Calculated properties

[hybrid DFT (HSE06)] Au6 In1 Sb1 [I4/mmm]: calculated band-gap energy = 0.00 eV
[GW (G₀W₀@r²SCAN)] B1 Ga1 P2 [P3m1], (11-20)-plane biaxial strain: +1.6%: calculated band-gap energy = 0.92 eV
[hybrid DFT (HSE06)] CN [Pnnm]: calculated band-gap energy = 5.23 eV
[hybrid DFT (HSE06)] Mg4 S7 Sn3 [Imm2], at a pressure of 2 GPa: lattice constant a = 3.768 Å, unit cell dimension b = 5.495 Å, c lattice constant = 27.42 Å, ρ = 3.965 g/cm^3, mean nearest-neighbour distance = 2.612 Å, distance from magnesium to the closest atom in its first coordination shell = 2.528 Å